Simulation summary

At the r²SCAN+rVV10 level, a surface Al atom (bonded to 5 O, and to Cl of the adsorbate; 0.3 Å below the adsorbate-free surface's top heavy atom) beside intact adsorbed HfCl4 on clean α-Al₂O₃(11̄02) slab (surface concentration Γ = 0.82 nm⁻²) shows a shortest bond length Al-O of 1.83 Å, a longest bond length Al-O of 1.98 Å and a bond length Al-Cl (to the adsorbate) of 2.30 Å.